At the LAK with a full core hole on r2SCAN geometries level, an O atom (neighbours Ga at 1.88 Å (which has 4 O), Zn at 1.99 Å (4 O), Zn at 2.11 Å (4 O), In at 2.26 Å (5 O); 1.75 Å from the defect) at an O vacancy (charge +2; the missing O was bonded to 1 In and 2 Zn; nearest metals In at 2.2 Å, Zn at 2.4 Å, Zn at 2.5 Å, Ga at 2.7 Å and Ga at 2.8 Å) in InGaZnO₄ in the amorphous phase (remark: such values missed their lab check; a learned potential made the glass) shows an O K-edge XANES onset shift (same atom, with defect minus without) of -0.18 eV and an O K-edge absorption centroid shift relative to the same atom without the defect of 0.14 eV.